| Formula | Space group | System | Theory | Phonon-limited resistivity at 77 K by Ziman's formula [μΩ cm] |
|---|---|---|---|---|
| Pd-Pt-Zn compound PdPtZn2 | P4/mmm | spin-orbit: if heavy | the Boltzmann equation for a metal (r2SCAN, scaled by Ziman's formula, with PBEsol's spin-orbit correction) | 0.73 |
| TaW3N | P4/nmm | spin-orbit: if heavy | the Boltzmann equation for a metal (r2SCAN, scaled by Ziman's formula, with PBEsol's spin-orbit correction) | 2.42 |
| YSbSe | P4/nmm | spin-orbit: if heavy | the Boltzmann equation for a metal (r2SCAN, scaled by Ziman's formula, with PBEsol's spin-orbit correction) | 3.58 |
| Ta2Mo4C3N3 | Imm2 | spin-orbit: if heavy | the Boltzmann equation for a metal (r2SCAN, scaled by Ziman's formula, with PBEsol's spin-orbit correction) | 0.62 |
| In3Te4 (indium telluride) | R-3m | spin-orbit: if heavy | the Boltzmann equation for a metal (r2SCAN, scaled by Ziman's formula, with PBEsol's spin-orbit correction) | 22.83 |
| TaNbGeSi3 | P4mm | spin-orbit: if heavy | the Boltzmann equation for a metal (r2SCAN, scaled by Ziman's formula, with PBEsol's spin-orbit correction) | 1.16 |
| Pd3AuSb6Te2 | R-3 | - | the Boltzmann equation for a metal (r2SCAN, scaled by Ziman's formula, with PBEsol's spin-orbit correction) | 9.15 |
| Li8Sb (lithium antimonide) | P-3m1 | - | the Boltzmann equation for a metal (r2SCAN, scaled by Ziman's formula, with PBEsol's spin-orbit correction) | 3.50 |
| Ta-Os compound Ta3Os | P4/mmm | spin-orbit: if heavy | the Boltzmann equation for a metal (r2SCAN, scaled by Ziman's formula, with PBEsol's spin-orbit correction) | 1.20 |
| Pd-Pt-Zn compound Pd3PtZn4 | I4/mmm | spin-orbit: if heavy | the Boltzmann equation for a metal (r2SCAN, scaled by Ziman's formula, with PBEsol's spin-orbit correction) | 0.84 |
| Ti-W compound TiW7 | P4/mmm | - | the Boltzmann equation for a metal (r2SCAN, scaled by Ziman's formula, with PBEsol's spin-orbit correction) | 0.71 |